First-principles data

Compound, System, Method, Remark, Quadrupole coupling C_Q of ⁷¹Ga [MHz]
amorphous InGaZnO4, "Ga atom (bonded to 4 O; 3.50 Å from the defect) at interstitial H (charge -1; as a hydroxyl; nearest metals Zn at 2.3 Å, Zn at 2.5 Å, Ga at 2.6 Å, Zn at 2.6 Å and Ga at 2.7 Å)", HSE06 on r2SCAN geometries, "such values missed their lab check; a learned potential made the glass; metals trap two of the electrons, and in HSE06 such forms are almost never as stable as charge +1", -19.8